First-principles data

gas-phase dissociative ionization e⁻ + Ta(iPr)Cl4 → Ta(iPr)Cl3 + Cl⁺ + 2 e⁻
functional: r²SCAN-D4//ωB97X-D3(BJ)
remark: not checked against measurements
thermodynamic threshold (T = 0 K): 16.99 eV